According to rev-vdW-DF2, Al(CH3CH(CH2)CH3)Cl2 on the Al/Co-terminated CoAl(110) surface (remark: some starts fell apart, so it may be short-lived) has a length of the longest Al-Cl bond within the adsorbed species of 2.35 Å. According to rev-vdW-DF2, Al(CH3)Cl2 adsorbed on the Al/Rh termination of RhAl(110) (remark: some starts fell apart, so it may be short-lived) has a length of the longest Al-Cl bond within the adsorbed species of 2.52 Å.